- Zn2NF (No. 70): r2SCANh theoretical band gap 1.4 eV; vs experiment: Zn2NF (phase not stated): band gap = 2.8 eV
- AlCuW (0001) surface (No. 151), 4.2 Å thick film: r²SCAN specific surface energy 1.8 J/m^2
- ordered Hf0.2Zr0.4Ti0.4N (No. 107): PBEsol density of states within about 0.4 eV of the Fermi energy 0.395 states/eV per atom
- Ga2PdPt3Y2 (No. 156), neutral gallium on the palladium site (Ga_Pd), 32-atom supercell, elemental reference states: PET-MAD-S 1.6 (machine-learned potential) formation energy 0.6 eV
- Fe2MnScC (No. 123): PBEsol unit-cell parameter a 3.806 Å, c-axis lattice parameter 3.796 Å
- antiperovskite Mn4N, indium incorporated on the manganese sublattice (In_Mn) (12-fold site), substituted fraction x = 1/32: PBEsol (remark: doubtful) substitution energy -0.3 eV
- Ni5Ir (10-10) surface (No. 189), 3.8 Å thick film: HSE03 (remark: doubtful) workfunction 4.3 eV
- V5Se2S2 (No. 12), neutral vanadium vacancy (Vac_V) (next to 2 S, 2 Se and 8 V), 27-atom supercell, elemental reference states: PET-OMat-S (machine-learned potential) formation energy 1.4 eV
- D022 Pd3V (No. 139): v2-sregTM (remark: not the ground state) density of states within about 0.2 eV of the Fermi energy 0.759 states/eV per atom, ⟨vF⟩ 3.229 10⁵ m/s, spin polarisation near the Fermi level 28.74 %, maximum local spin moment 0.604 Bohr magnetons
- TaKO3 (No. 221), neutral interstitial hydrogen (H_i), 40-atom supercell, elemental reference states: PBEsol (remark: doubtful) formation energy 1.0 eV
- Pd5Pt3 (No. 166), neutral platinum on the palladium site (Pt_Pd) (site 1 of 3), calculated in a cell of 32 atoms: HSE06 density of states within about 0.4 eV of the Fermi energy 1.208 states/eV per atom
- CaZnSi (P63/mmc), neutral Zn-on-Ca antisite, 24-atom cell: PBEsol+D3 density of states within about 0.4 eV of the Fermi energy 0.250 states/eV per atom
- In3Pt12Mo (No. 123), neutral platinum vacancy (V_Pt) (site 2 of 5), 32-atom supercell, elemental reference states: PBEsol formation energy 1.5 eV
- YMnVSi2 (I-4m2): r2SCAN+rVV10 (remark: doubtful) density of states within about 0.4 eV of the Fermi energy 0.479 states/eV per atom, spin polarisation near the Fermi level -17.36 %, maximum local spin moment 3.135 Bohr magnetons
- Mg2La8In (C2/m), (001) surface, 22.8 Å film: SOGGA (remark: doubtful: it includes the strain energy of another functional's geometry) specific surface energy 1.0 J/m^2
- Hf2TiS5Se (Cm), sheet, 1 layer: HISS ionization energy 6.9 eV